[r2SCAN+rVV10] Th2Tl3NaSe6 (C2/m): mean atomic volume = 30 Å^3/atom
[r2SCAN] Ir3Te2Se4 (C2/m): real part of the dielectric function at 633 nm = 14, absorptive part ε2 of the complex permittivity for 633 nm light = 12